β-Al₀.₂₅In₀.₅Ga₁.₂₅O₃/β-Al₀.₂₅In₀.₂₅Ga₁.₅O₃ heterostructure, pseudomorphic on β-Al₀.₂₅In₀.₂₅Ga₁.₅O₃(010) by a dielectric-dependent hybrid + spin-orbit coupling -> conduction band offset Ec(second layer) − Ec(first layer) 0.263 eV, calculated band gap of the first layer 4.570 eV, calculated band gap of the second layer 4.944 eV